DFT results

DFT-HSE06 predicts that Bi<sub>2</sub>CN<sub>2</sub>O<sub>2</sub> (P6<sub>3</sub>/mmc, no. 194) (remark: doubtful: it includes the strain energy of another functional's geometry) has a ΔE<sub>f</sub> of -0.4 eV/atom. PET-OMAD-S+D3(BJ) (machine-learned potential) predicts that GaAlZn<sub>2</sub>Ag<sub>2</sub>Se<sub>6</sub> (P1, no. 1) has a ΔE<sub>f</sub> of -0.5 eV/atom. PET-OMat-S (machine-learned potential) predicts that Ru5Ir (Amm2) has a ΔE<sub>f</sub> of 0.0 eV/atom. DFT-r2SCAN predicts that CuOsLa<sub>2</sub>Si<sub>4</sub> (Amm2, no. 38) has a ΔE<sub>f</sub> of -0.7 eV/atom. DFT-HSE06 gives TiAl<sub>2</sub>O<sub>5</sub> (Pnnm, no. 58) a ΔE<sub>f</sub> of -3.1 eV/atom. In experiments on TiAl2O5 (Cmcm), the formation enthalpy is -629.9 kcal/mol (298 K). PET-OMat-S (machine-learned potential) gives Sn<sub>2</sub>Ag<sub>2</sub>Au (Pmma, no. 51) a ΔE<sub>f</sub> of 0.0 eV/atom. DFT-r2SCAN predicts that PbCd<sub>2</sub>SiAs<sub>4</sub> (I-42m, no. 121) has a ΔE<sub>f</sub> of -0.1 eV/atom. r2SCAN+rVV10 predicts that AuZnI3 (C2/m) (remark: doubtful: the cell's symmetry or starting geometry may have kept it from a lower structure) has a ΔE<sub>f</sub> of -0.4 eV/atom. DFT (LDA) gives C<sub>16</sub>H<sub>22</sub>Br<sub>6</sub>F<sub>2</sub>N<sub>2</sub>Sn (P-1, no. 2) a ΔE<sub>f</sub> of -0.4 eV/atom. DFT-r2SCAN gives AgYBa<sub>2</sub>O<sub>4</sub> (P4/mmm, no. 123) a ΔE<sub>f</sub> of -2.7 eV/atom. DFT-HSE06 gives β-quartz SiO<sub>2</sub> (remark: doubtful: it includes the strain energy of another functional's geometry) a ΔE<sub>f</sub> of -2.9 eV/atom. When SiO2 (alpha quartz, P3121) is measured, the formation enthalpy is -910.94 kJ/mol. DFT-PBEsol gives Mn<sub>5</sub>MgTe<sub>6</sub> (P3m1, no. 156) a ΔE<sub>f</sub> of 0.0 eV/atom.